r2SCAN+D3(BJ) gives MgCdSSe (Pmn21) a formation energy of -1.20 eV/atom.